[r2SCAN] tetragonal Hf2Ir2Au (P4/mbm): interband ε2 (0.5 eV) = 71, interband ε2 (0.75 eV) = 54, interband ε2 (1 eV) = 36, interband ε2 (1.25 eV) = 30, interband ε2 (1.5 eV) = 24, interband ε2 (2 eV) = 18
[r2SCAN] ScRu3Ga2 (Cmmm): interband ε2 (3 eV) = 16, interband ε2 (5 eV) = 11
[r2SCAN] monoclinic MgSc2Ta3N6 (C2/m): interband ε2 (3 eV) = 4.7, interband ε2 (5 eV) = 3.6
[r²SCAN+U] rhombohedral PrNiO3: interband ε2 (0.5 eV) = 4.0, interband ε2 (0.75 eV) = 4.7, interband ε2 (1 eV) = 6.8, interband ε2 (1.25 eV) = 7.7, interband ε2 (1.5 eV) = 5.7, interband ε2 (2 eV) = 3.5
[r2SCAN] Ni2RhBi4 (C2/m): interband ε2 (3 eV) = 17, interband ε2 (5 eV) = 5.9
[r2SCAN] monoclinic Li2PaCoH8 (P2/m): interband ε2 (0.5 eV) = 23, interband ε2 (0.75 eV) = 12, interband ε2 (1 eV) = 6.4, interband ε2 (1.25 eV) = 5.1, interband ε2 (1.5 eV) = 3.7, interband ε2 (2 eV) = 1.5
[r2SCAN] monoclinic Ca2Ag2Ge (C2/m): interband ε2 (0.5 eV) = 61, interband ε2 (0.75 eV) = 33, interband ε2 (1 eV) = 18, interband ε2 (1.25 eV) = 18, interband ε2 (1.5 eV) = 13, interband ε2 (2 eV) = 13
[r2SCAN] tetragonal CaLaIn6 (P4/mmm): interband ε2 (3 eV) = 6.8, interband ε2 (5 eV) = 5.5
[r2SCAN] Nb8In (I4/mmm): interband ε2 (0.5 eV) = 109, interband ε2 (0.75 eV) = 73, interband ε2 (1 eV) = 59, interband ε2 (1.25 eV) = 46, interband ε2 (1.5 eV) = 38, interband ε2 (2 eV) = 25
[r2SCAN] monoclinic La3Mg (C2/m): interband ε2 (0.5 eV) = 99, interband ε2 (0.75 eV) = 72, interband ε2 (1 eV) = 53, interband ε2 (1.25 eV) = 41, interband ε2 (1.5 eV) = 35, interband ε2 (2 eV) = 22
[r2SCAN] tetragonal Sc5Ru4Cu (P4/mmm): interband ε2 (0.5 eV) = 51, interband ε2 (0.75 eV) = 33, interband ε2 (1 eV) = 22, interband ε2 (1.25 eV) = 12, interband ε2 (1.5 eV) = 8.4, interband ε2 (2 eV) = 11
[r2SCAN] orthorhombic Y3CBi (Cmmm): interband ε2 (3 eV) = 12, interband ε2 (5 eV) = 7.8
[r2SCAN] La8Ir3PtAu4 (R-3m): interband ε2 (0.5 eV) = 49, interband ε2 (0.75 eV) = 18, interband ε2 (1 eV) = 19, interband ε2 (1.25 eV) = 27, interband ε2 (1.5 eV) = 31, interband ε2 (2 eV) = 14
[r2SCAN] cubic TaFe4Cu (F-43m): interband ε2 (0.5 eV) = 57, interband ε2 (0.75 eV) = 75, interband ε2 (1 eV) = 47, interband ε2 (1.25 eV) = 45, interband ε2 (1.5 eV) = 37, interband ε2 (2 eV) = 28
[r2SCAN] orthorhombic Sc3Pd4Sn4 (Immm): interband ε2 (0.5 eV) = 42, interband ε2 (0.75 eV) = 24, interband ε2 (1 eV) = 25, interband ε2 (1.25 eV) = 26, interband ε2 (1.5 eV) = 23, interband ε2 (2 eV) = 21
[r2SCAN] rhombohedral TaV2C2 (R-3m): interband ε2 (0.5 eV) = 63, interband ε2 (0.75 eV) = 31, interband ε2 (1 eV) = 26, interband ε2 (1.25 eV) = 30, interband ε2 (1.5 eV) = 27, interband ε2 (2 eV) = 22